First-principles data

According to hybrid DFT (HSE06), the (100) surface of MoNiSi in Pnma (11.9 Å film) has a calculated band gap of 0.0 eV.
At the DFT (r2SCAN) level, a slab model of the (001) surface of BiPdMg4 (about 10 Å thick (on the ordered crystal's own axes)) shows a calculated band gap of 0.0 eV.
At the hybrid DFT (HSE06) level, the Ag2K2GeS4(0 0 1) surface in Fddd (5.2 Å film) shows a calculated band gap of 3.5 eV.
At the HSE12s level, the Mo7Ta(10-10) surface in R-3m (3.9 Å film) shows a calculated band gap of 0.0 eV.
According to hybrid DFT (HSE06), a slab model of the (10-10) surface of ZnPtSr (about 12 Å thick (on the ordered crystal's own axes), with Ca for the outermost Sr) has a calculated band gap of 0.0 eV.
At the HSE12s level, the (001) surface of RbHgBr3 in C2/m (10.2 Å film) shows a calculated band gap of 3.8 eV.
According to hybrid DFT (HSE06), magnesium zirconate in R3c has a calculated band gap of 6.5 eV.
At the HSEsol+SOC level, the InPtRhHf(1 0 0) surface in I-4m2 (4.2 Å film) shows a calculated band gap of 0.0 eV.
At the hybrid DFT (HSE06) level, the (100) surface of K2NaSbO4 in I-4 (12.2 Å film) shows a calculated band gap of 4.3 eV.
According to hybrid DFT (HSE06), the FeMn2(1 0 0) surface in C2/m (17.3 Å film) has a calculated band gap of 0.0 eV.
At the hybrid DFT (HSE06) level, the Ca5SrSe6(0 1 0) surface in C2/m (12.6 Å film) shows a calculated band gap of 2.7 eV.
At the DFT (PBEsol) level, Al4Co6WTi in Pmmm shows a calculated band gap of 0.0 eV.
At the hybrid DFT (HSE06) level, the Ga2S2Te(0 1 0) surface in Cc (10.4 Å film) shows a calculated band gap of 1.7 eV.
According to HSEsol, the Ir2Mo(1 0 0) surface in Pnma (7.1 Å film) has a calculated band gap of 0.0 eV.
According to GW (G0W0@PBE), BeK2GeCl6 in R3 has a calculated band gap of 6.2 eV.
At the MS1 level, the Al3ZnNb2(10-10) surface in P6_3/mmc (13.3 Å film) shows a calculated band gap of 0.0 eV.
According to PBE0, InCs2Br4Cl in I4mm has a calculated band gap of 4.6 eV.
According to hybrid DFT (HSE06), the (001) surface of In3Te in Pnma (6.5 Å film) has a calculated band gap of 0.0 eV.
According to DFT (PBEsol), MoHfN2 in P-6m2 has a calculated band gap of 0.0 eV.
At the PBEsol+D3(BJ) level, the AuSrAs(1 1 0) surface in I4_1md (12.4 Å film) shows a calculated band gap of 0.3 eV.
According to hybrid DFT (HSE06), a slab model of the (001) surface of PtBa4P (about 10 Å thick (on the ordered crystal's own axes), with Pd for the outermost Pt) has a calculated band gap of 0.0 eV.
At the DFT (r2SCAN) level, the RhBa2(11-20) surface in P-3m1 (6.6 Å film) shows a calculated band gap of 0.0 eV.
According to DFT (PBEsol), the CrAgSrTe3(0 1 0) surface in P2_1/m (8.4 Å film) (remark: doubtful: the gap is so narrow that the bands may be crossed or inverted) has a calculated band gap of 0.0 eV.
According to DFT (r2SCAN), Ta3V2Mo3 in Immm has a calculated band gap of 0.0 eV.
According to DFT (r2SCAN), the AlAuNb(1 0 0) surface in I4mm (8.9 Å film) has a calculated band gap of 0.0 eV.
At the hybrid DFT (HSE06) level, Sc6TeSe in Amm2 shows a calculated band gap of 0.0 eV.
At the TPSS level, AuKSe in Cmcm shows a calculated band gap of 2.0 eV.
According to DFT (PBEsol), the Pd2Mg(0 1 0) surface in Pnma (8.2 Å film) has a calculated band gap of 0.0 eV.
At the hybrid DFT (HSE06) level, Rb2CaZn2S4 in C2/m shows a calculated band gap of 3.4 eV.
According to HISS+SOC, the InLaPo2(1 1 0) surface in Amm2 (9.7 Å film) has a calculated band gap of 0.6 eV.
At the PBEsol+D3(BJ) level, a (3 1 1) slab of gray tin (tin) (7.9 Å film, hydrogen-capped) shows a calculated band gap of 0.9 eV. Experimentally, bulk Sn (α (gray tin), Fd-3m) has a band gap of 0.0 eV (zero-gap).
According to hybrid DFT (HSE06), a slab model of the (010) surface of Rh3Mn2Ge (about 13 Å thick (on the ordered crystal's own axes), with Re for the outermost Mn) has a calculated band gap of 0.0 eV.